First-principles data

formula & space group & system & theory & remark & ionization potential (IP) [eV] \\
\hline
CdCa$_{2}$I$_{6}$ & No. 162 & 2D sheet, 1 layer & rVV10 & - & 6.68 \\
(100) BeCN$_{2}$ surface & No. 119 & 14.8 Å film & r2SCAN+rVV10 & - & 6.31 \\
(100) BaHAt surface & No. 129 & 11.8 Å film & mBEEF & - & 4.97 \\
Sb$_{3}$AsS$_{6}$ & - & neutral As antisite on the Sb site (3-fold site) in a sheet, 40-atom cell & r2SCAN meta-GGA & doubtful & 5.59 \\
(100) ordered In$_{0.5}$Al$_{0.5}$S surface & No. 140 & 3.9 Å film & r2SCAN+D4 & - & 5.77 \\
(100) Zn$_{3}$Se$_{2}$Te surface & No. 119 & 8.2 Å film & DFT (PBEsol) & - & 5.34 \\
(10$\bar{1}$0) Al$_{5}$ScN$_{6}$ surface & No. 157 & 14.3 Å film & r2SCAN+D3(BJ) & - & 6.09 \\
(100) CeS$_{2}$ surface & No. 129 & 12.0 Å film & HSE06 hybrid DFT & doubtful: this k-mesh is coarse for a metal & 6.91 \\